{"compound": "MnNbTe4", "space_group": "P2/m", "method": "HSE06 hybrid DFT", "computed band gap [eV]": 0.00}